Computed values

Task: estimate the r2SCAN+U result for Y2MgMnO6 in C2/m, No. 12.
Answer: elastic constant (C11) 297 GPa, elastic constant (C12) 84.1 GPa, elastic constant (C13) 125 GPa, elastic constant (C22) 309 GPa, elastic constant (C23) 110 GPa and elastic constant (C33) 313 GPa

Q: What does r2SCAN give for MoCrB2 in I-4m2, No. 119?
A: The largest spin moment within a sphere is 1.35 μB.

Task: estimate the r2SCAN+rVV10 result for RbUH2Br8 in P-1, No. 2.
Answer: sizes of spin moments (with spin-orbit coupling, U) 1.09 μB and net spin moment (with spin-orbit coupling) 0.94 μB per formula unit

Q: What does r2SCAN+U give for BaMnAlF7 in C2/c?
A: The bulk over shear modulus is 2.47, the longitudinal sound speed is 5.03 km/s, the transverse sound speed is 2.58 km/s, the mean sound speed is 2.89 km/s, the Debye temperature is 366 K and the minimum lattice thermal conductivity is 1.0 W/(m K).

Q: What does r2SCAN+rVV10 give for Rb2MgPu2S6 in C2/m, No. 12?
A: The quadrupole coupling size (Mg) is 1.56 MHz and the highest NQR line (Mg) is 0.446 MHz.

Task: estimate the r2SCAN result for Hf2TiNi4Ge4 in Immm, No. 71.
Answer: interband ε2 (0.5 eV) 52, interband ε2 (0.75 eV) 37, interband ε2 (1 eV) 33, interband ε2 (1.25 eV) 30, interband ε2 (1.5 eV) 23 and interband ε2 (2 eV) 22

Task: estimate the r2SCAN result for LaNi2Bi2 in P4/nmm.
Answer: unscreened plasma energy of free electrons 3.64 eV, least unscreened plasma energy over polarisations 3.02 eV, lowest plasmon 13.70 eV, sunlight absorbed by an opaque piece 46 %, daylight through a 10 nm film 30 % and width of hyperbolic range 0.00 eV

Q: What does r2SCAN+rVV10 give for BaMgMnTe3 in Cmcm, No. 63?
A: The largest spin moment within a sphere is 4.25 μB.

Task: estimate the r2SCAN result for Pb4IF7 in Cmcm, No. 63.
Answer: electron mass (along a) 0.56 m_e, electron mass (along b) 0.60 m_e and electron mass (along c) 0.82 m_e

Q: What does r2SCAN give for the 119Sn Mössbauer spectrum of Mg4PdSn in C2/c, No. 15?
A: The isomer shift against CaSnO3 or SnO2 (Sn) is 2.15 mm/s, the quadrupole splitting (Sn) is 0.77 mm/s, the field gradient Vzz (Sn) is -8.49 ×10²¹ V/m² and the field gradient's asymmetry (Sn) is 0.77.

Q: What does r2SCAN give for ZnPt2Se3 in P-3m1, No. 164?
A: The interband ε2 (0.5 eV) is 46, the interband ε2 (0.75 eV) is 34, the interband ε2 (1 eV) is 27, the interband ε2 (1.25 eV) is 21, the interband ε2 (1.5 eV) is 14 and the interband ε2 (2 eV) is 19.

Q: What does r2SCAN give for Sc2PtS in Cmcm, No. 63?
A: The elastic constant (C44) is 61.4 GPa, the elastic constant (C55) is 79.7 GPa and the elastic constant (C66) is 32.3 GPa.

Task: estimate the r2SCAN+rVV10 result for K5AuP2 in P63/mmc, No. 194.
Answer: field gradient Vzz (P) 2.61 ×10²¹ V/m² and field gradient's asymmetry (P) 0.00

Task: estimate the HSE06 result for SrSnBi2 in P4/mmm.
Answer: calculated band gap 0.0 eV

Q: What does r2SCAN give for YPtZnAl2 in I4mm, No. 107?
A: The states at the Fermi level is 0.43 per eV per atom.

Q: What does r2SCAN give for Co2RuGaC in P4/mmm?
A: The mean Bader basin volume (Co) is 10.6 Å³, the mean Bader basin volume (Ru) is 14.8 Å³, the mean Bader basin volume (Ga) is 12.5 Å³ and the mean Bader basin volume (C) is 7.5 Å³.